appearance of Cl⁺ from gaseous RuCl2(OH) under electron impact (co-products: RuCl(OH) + 2 e⁻) by B2GP-PLYP-D3(BJ)//ωB97X-D3(BJ) (remark: not checked against measurements; a ground state's spin is unsure) -> thermodynamic energy threshold E_thr at 0 K 15.49 eV